{"formula": "amorphous SiO2 with 4.1 OH per nm²", "case": "reaction O-H* + Ru(EtCp)2 → O-Ru(EtCp)* + EtCpH (Ru(EtCp)2 = bis(ethylcyclopentadienyl)ruthenium) at a full inhibitor layer of (dimethylamino)dimethyl(octyl)silane (bound by SiMe2(nOct)(NMe2) + H* → SiC10H23* + C2H7N; 2.8 per nm²), less one molecule per cell,, 1.45 nm² cell", "xc": "rev-vdW-DF2//r2SCAN+rVV10", "remark": "not checked against measurements; an unconfirmed saddle; one patch of a glass that a learned potential made; the reference layer relaxed to a lower form; the slab has a lower form", "transition-state energy (relative to the separated reactants) [eV]": 1.26, "activation barrier (from the adsorbed state) [eV]": 2.08}
{"formula": "amorphous HfO2 with 6.7 OH/nm²", "case": "reaction O-H* + HfCl4 → O-HfCl3* + HCl at a full inhibitor layer of pinacolborane (bound by HBpin + H* → BC6H12O2* + H2; 3.3 per nm²), less one molecule per cell,, 1.19 nm² cell, gas at 10 Pa", "xc": "transition-state theory on ωB97M-V//r2SCAN+rVV10", "remark": "not checked against measurements; from a constrained structure, not a true saddle; one patch of a glass that a learned potential made; the rate leaves out the wait in a deeper state, so may be far too fast; the top may be a constrained point on the way into the layer; with estimated vibrations", "log10 of the net rate per site in s⁻¹, ignoring competing reactions (150 °C)": 4.2, "log10 of the net rate per site in s⁻¹, ignoring competing reactions (250 °C)": 4.1, "log10 of the net rate per site in s⁻¹, ignoring competing reactions (350 °C)": 4.1}
{"formula": "amorphous Al2O3 with 7.2 OH/nm²", "case": "reaction O-H* + Si(nPr)Cl3 → O-Si(nPr)Cl2* + HCl (Si(nPr)Cl3 = trichloro(propyl)silane), 1.11 nm² cell", "xc": "ωB97M-V//r2SCAN+rVV10", "remark": "r2SCAN+rVV10 missed its lab check on barriers; a lower path may exist; an adduct forms first, over the path's highest saddle; one patch of a glass that a learned potential made; the slab has a lower form", "transition-state energy of an earlier step on adsorption (relative to the separated reactants) [eV]": -0.64}
{"formula": "TiN(111) with NH adsorbed at full coverage in the would-be N positions of the next layer", "case": "reaction N-H* + MoOCl4 → N-MoOCl3* + HCl, 0.93 nm² cell", "xc": "RPBE//r2SCAN+rVV10", "remark": "not checked against measurements", "reaction energy (from the separated reactants to the separated products) [eV]": 0.26, "reaction energy (from the separated reactants to the separated products, with the surface annealed) [eV]": -0.17}
{"formula": "Si0.5Ge0.5(100) surface in which each Si–Ge dimer has OH on Si and H on Ge, with the OH alternating between the two sides of the row", "case": "reaction Ge-H* + MoCl5 → Ge-MoCl4* + HCl at a full inhibitor layer of (dimethylamino)trimethylsilane (bound by SiMe3(NMe2) + H* → SiC3H9* + C2H7N; 3.3 per nm²), 1.22 nm² cell, gas at 10 Pa", "xc": "transition-state theory on optB88-vdW//r2SCAN+rVV10", "remark": "not checked against measurements; an electron may have moved between the precursor and the surface; from a constrained structure, not a true saddle; one random arrangement of the alloy; the final products' energy is unknown; with estimated vibrations", "log10 of the net rate per site in s⁻¹, ignoring competing reactions (250 °C)": -32.1, "log10 of the net rate per site in s⁻¹, ignoring competing reactions (400 °C)": -25.0, "log10 of the net rate per site in s⁻¹, ignoring competing reactions (550 °C)": -20.4}
{"formula": "W (110), bare", "case": "reaction [C4H9S]* + MoOF4 → F* + [C4H9S]MoOF3* at a full inhibitor layer of butanethiol (bound by BuSH → C4H9S* + ½ H2; 6.1 per nm²), 1.48 nm² cell, gas at 10 Pa", "xc": "transition-state theory on rev-vdW-DF2//r2SCAN+rVV10", "remark": "not checked against measurements; from a constrained structure, not a true saddle; the adsorbed precursor is ionized, so this holds only at about one per cell; the top may be a constrained point on the way into the layer; with estimated vibrations", "log10 of the rate constant of the reaction from the adsorbed state in s⁻¹ (400 °C)": -5.8}
{"formula": "Mo (110), bare", "case": "triisobutylaluminium adsorbed on a full inhibitor layer of butanethiol (bound by BuSH → C4H9S* + ½ H2; 5.9 per nm²), less one molecule per cell,, 1.54 nm² cell", "xc": "r2SCAN+rVV10", "shortest distance from the molecule's Al to an inhibitor's H [Å]": 2.36, "height of the precursor's Al above the undisturbed layer's top heavy atom [Å]": 2.8, "net Bader charge of the adsorbed molecule [e]": 0.01}
{"formula": "Cu (111), bare", "case": "reaction Ru(acac)2(CO)2 → C12H13O6Ru* + H* (by C-H scission; Ru(acac)2(CO)2 = bis(acetylacetonato)dicarbonylruthenium), 1.48 nm² cell, gas at 10 Pa", "xc": "transition-state theory on rev-vdW-DF2//r2SCAN+rVV10", "remark": "this method missed its lab check on sticking probabilities; the adsorbed molecule has a nearly broken bond; with estimated vibrations", "log10 of the rate constant of the reaction from the adsorbed state in s⁻¹ (250 °C)": -2.2}
{"formula": "amorphous Si3N4 with 4.3 NH2 and 4.3 NH per nm², carrying the product of N-H* + MoO2(acac)2 → N-MoO2(acac)* + Hacac", "case": "H2 adsorbed, 2.33 nm² cell, gas at 10 Pa", "xc": "transition-state theory on optB88-vdW//r2SCAN+rVV10", "remark": "not checked against measurements; one patch of a glass that a learned potential made; the precursor's own reaction is doubtful; the reference surface relaxed to a lower form; the slab has a lower form", "log10 of the equilibrium fractional coverage by the intact molecule, ignoring reactions (250 °C)": -7.3}
{"formula": "amorphous MoO3 with 4.1 OH per nm² (a model of molybdenum's native oxide)", "case": "reaction [C6H6N]* + Ru(tmm)(CO)3 → [C6H6N]Ru(tmm)(CO)2* + CO (Ru(tmm)(CO)3 = tricarbonyl(trimethylenemethane)ruthenium) at a full inhibitor layer of aniline (bound by aniline + OH* → C6H6N* + H2O; 2.7 per nm²), less one molecule per cell,, 1.46 nm² cell", "xc": "optB88-vdW//r2SCAN+rVV10", "remark": "not checked against measurements; a structure isn't fully relaxed; from a constrained structure, not a true saddle; one patch of a glass that a learned potential made", "transition-state energy (relative to the separated reactants) [eV]": 1.22, "activation barrier (from the adsorbed state) [eV]": 2.43}
{"formula": "bare cubic TaN(100), distorted", "case": "reaction hexyne → C6H9* + H* (by C-H scission, on the surface's metal atoms; hexyne = 3-hexyne), 1.54 nm² cell", "xc": "optB88-vdW//r2SCAN+rVV10", "remark": "r2SCAN+rVV10 missed its lab check on barriers; a structure isn't fully relaxed; its electronic state is in doubt; the ideal slab's distortion is peculiar to this cell", "activation barrier (from the adsorbed state) [eV]": 1.21, "transition-state energy (relative to the separated reactants) [eV]": -1.03}
{"formula": "Ru (0001), bare", "case": "reaction Hf(NMe2)4 → C8H23HfN4* + H* (by C-H scission; Hf(NMe2)4 = tetrakis(dimethylamido)hafnium) at a full inhibitor layer of phenol (bound by phenol → C6H5O* + ½ H2; 2.5 per nm²), less one molecule per cell,, 1.57 nm² cell, gas at 10 Pa", "xc": "transition-state theory on rev-vdW-DF2//r2SCAN+rVV10", "remark": "not checked against measurements; an unconfirmed saddle; with estimated vibrations", "Arrhenius activation energy of the reaction from the adsorbed state (250 °C) [eV]": 0.39, "log10 of the rate constant of the reaction from the adsorbed state in s⁻¹ (250 °C)": 4.9, "log10 of the reverse rate constant in s⁻¹ (250 °C)": 6.7, "log10 of the reaction probability per collision (250 °C)": -6.6}
{"formula": "model ruthenium native oxide, disordered RuO2 on Ru(0001), OH density 3.8 per nm²", "case": "reaction Hf(NMe2)4 → C8H23HfN4* + H* (by C-H scission; Hf(NMe2)4 = tetrakis(dimethylamido)hafnium) at a full inhibitor layer of butanethiol (bound by BuSH + OH* → C4H9S* + H2O; 3.8 per nm²), 1.57 nm² cell", "xc": "r2SCAN+rVV10", "remark": "not checked against measurements; its electronic state is in doubt; one patch of a glass that a learned potential made", "reaction energy (from the separated reactants to the adsorbed products) [eV]": -0.11}
{"formula": "Cl-terminated Si(100)-(2×1), one Cl per surface dimer atom", "case": "reaction Mo(PhEt)2 → Mo(PhEt)* + PhEt (Mo(PhEt)2 = bis(ethylbenzene)molybdenum), 1.18 nm² cell", "xc": "optB88-vdW//r2SCAN+rVV10", "remark": "not checked against measurements; a structure isn't fully relaxed", "reaction energy (from the separated reactants to the separated products) [eV]": 1.06}
{"formula": "a-WO3 with 4.1 OH/nm² (W native oxide model)", "case": "reaction O-H* + HfCl4 → O-HfCl3* + HCl at a full inhibitor layer of trimethoxy(propyl)silane (bound by Si(nPr)(OMe)3 + H* → SiC5H13O2* + CH4O; 2.0 per nm²), 1.46 nm² cell, gas at 10 Pa", "xc": "transition-state theory on rev-vdW-DF2//r2SCAN+rVV10", "remark": "not checked against measurements; a higher saddle may lie on the way; an unconfirmed saddle; one patch of a glass that a learned potential made; with estimated vibrations", "log10 of the net rate per site in s⁻¹, ignoring competing reactions (150 °C)": -8.7, "log10 of the net rate per site in s⁻¹, ignoring competing reactions (250 °C)": -7.2, "log10 of the net rate per site in s⁻¹, ignoring competing reactions (350 °C)": -6.1}
{"formula": "wurtzite CoO(0001) with 5.7 bridging OH per nm² (a model of native cobalt oxide)", "case": "reaction C4H9O3P* + H* + H2O → BuPO3H2 + OH* at a full inhibitor layer of butylphosphonic acid (bound by BuPO3H2 → PC4H10O3* + H*; 2.8 per nm²), 1.40 nm² cell", "xc": "rev-vdW-DF2//r2SCAN+rVV10", "remark": "r2SCAN+rVV10 missed its lab check on layers' densities and losses; other bonds change too; this method nearly closes the oxide's gap", "reaction energy (from the separated reactants to the separated products) [eV]": 1.53}